Calculated properties

Within HISS, CO2 in Pbcn (remark: doubtful) is found to have a hole eff. mass (directional harmonic avg.) of 3.283 m_0.
BaCrS2 in P4/nmm, no. 129 (spin spiral, turn angle 90°) was studied in HSE, where its largest single-site spin moment (m_max) equals 3.482 μB.
FePd4Ni4 in I4/mmm, no. 139 was studied in r²SCAN, where its density of electronic states g(E) within roughly 0.2 eV on either side of the Fermi level equals 0.777 states/eV per atom, its spin polarisation near the Fermi level equals -67.31 % and its largest single-site spin moment (m_max) equals 3.352 μB.
BaS in P63/mmc (+2.25% shear strain between [0001] and [11-20]) was studied in HSE, where its ⟨d_NN⟩ equals 3.160 angstrom, its shortest bond length from S to its first coordination sphere equals 3.160 angstrom and its first-shell S bond distance (max.) equals 3.220 angstrom.